First-principles data

Compound	Case	Functional	Remark	Activation barrier from the adsorbed reactant [eV]
reaction Co(iPr-amd)2* → Co(CH3CH(CH3)NC(CH3)NC(CH3)CH3)(iPr-amd)* + H* on Co/Si-terminated CoSi(100) precovered with 5.1 Cl per nm²	1.56 nm² cell, iPr-amd: N,N'-diisopropylacetamidinate	r2SCAN+rVV10//rev-vdW-DF2	the same calculation in rev-vdW-DF2 missed its lab check on clean surfaces' barriers; the energy of spin polarization is rev-vdW-DF2's; includes a transfer of charge that depends on the cell, and is probably overstated; the slab's lower magnetic state isn't used; may be off by tenths of an eV, from the treatment of spin; may be bound too weakly, as this method favours another spin	0.98
SiHCl$_3$* dissociation into SiCl$_3$* and H* on Si-terminated TaSi$_2$(10$\bar{1}$2) with 17.7 preadsorbed Ta atoms per nm²	supercell area of 1.53 nm²	r2SCAN+rVV10//rev-vdW-DF2	the same calculation in rev-vdW-DF2 missed its lab check on clean surfaces' barriers; an adsorbed state may be short-lived; it may split as it lands; the layer has a lower arrangement that the search missed; the surface itself rearranges; the path may rise further; only an estimate, as no saddle converged	0.24